DFT results

- LaFe₅ in P6/mmm: GGA-PBEsol net magnetic moment μ 1.6 μB/atom